Within HSE06+D3, CO2 (space group Pa-3) (at 1 GPa) is found to have a conduction-band effective mass of 0.70 mₑ.
triclinic C18H14O2Se2 (space group P-1) (+3% biaxial strain parallel to (001), zero out-of-plane strain) was studied in r2SCAN+D4 (remark: doubtful), where its conduction-band effective mass equals 1.11 mₑ.
Within r²SCAN, tetragonal ordered In0.5Al0.5BP2 (space group I-42m) (remark: doubtful) is found to have a conduction-band effective mass of 0.54 mₑ.
tetragonal Na2ZnSiTe4 (space group I-4) was studied in HSE (remark: doubtful: it relaxed to a cell whose proportions differ from the given one's by over 8%), where its conduction-band effective mass equals 1.32 mₑ.
Within SG4, tetragonal Li10Zn4O9 (space group P4_2/nmc) is found to have a conduction-band effective mass of 0.49 mₑ.
monoclinic C7H7NO2S4 (space group P2_1/c) (under an applied pressure of 3 GPa) was studied in r2SCAN+D3(BJ), where its conduction-band effective mass equals 3.33 mₑ.
C7H4F2Se (space group P21/m) was studied in HSE06+D3(BJ) (remark: doubtful), where its conduction-band effective mass equals 1.70 mₑ.
Within HSE06+D3, orthorhombic GeH3Cl (space group Cmc2_1) (under an applied pressure of 2 GPa) is found to have a conduction-band effective mass of 0.51 mₑ.